Computed values

HSE06 hybrid DFT gives the (100) ScBiO3 surface (space group No. 62) (5.8 Å thick film) an electron affinity of 2.51 eV. r2SCAN+rVV10 gives a Sb(W) center in TaWSe4 (space group No. 187) (sublattice concentration 1/4) a lattice constant a of 3.474 Å, a lattice constant c of 12.90 Å, a mean distance from the doped site to its 6 nearest neighbours of 2.702 Å and a change in volume per atom of 4.268 %. r2SCAN+D3(BJ)-ATM gives the (010) BaVSn2F8 surface (space group No. 2) (16.5 Å thick film) a surface energy of 0.22 J/m². r2SCAN meta-GGA gives the (10-10) surface of TiIrP (space group P-62m) (16.1 Å film) a mean distance to the nearest neighbour of 2.407 Å, a distance between the film's outermost nuclei of 14.86 Å and a shortest distance between two atoms of 2.313 Å. r2SCAN+rVV10 predicts that the (101) surface of NiCu4Al5 (space group P4/mmm) (8.7 Å film) has a work function of 4.49 eV. DFT (PBEsol) predicts that TiNi3Si4 (space group No. 26) has a formation energy of -0.55 eV per atom. HSE06 hybrid DFT predicts that a neutral Cu-on-As antisite in SrCuAs (space group I41md) (54-atom cell, from the pure elements) (remark: doubtful: it includes the strain energy of another functional's geometry) has a formation energy of 3.30 eV. DFT (PBEsol) gives a Cr(In) center in hexagonal InGaO3 (sublattice concentration 1/6) a net spin moment of the cell of 3 μB and a largest spin moment on one atom of 2.571 μB. MACE-MPA-0 (machine-learned potential) predicts that a Sr(Ru) center in RuSn2 (space group No. 140) (sublattice concentration 1/8) has a substitution energy of 1.17 eV. TPSSh predicts that CaZr2TeO8 (space group No. 65) has a theoretical widest gap near the Fermi level of 3.352 eV and a theoretical gap between filled and empty levels of 3.352 eV. r2SCAN+rVV10 gives a Ba(Sr) center in SrHg3 (space group No. 194) (sublattice concentration 1/6) (remark: doubtful: it includes the strain energy of another functional's geometry) a substitution energy of -0.06 eV. HISS gives a (11-20) film of RbRuF6 (about 8 Å thick, with Cl for the outermost F) a theoretical band gap of 3.22 eV.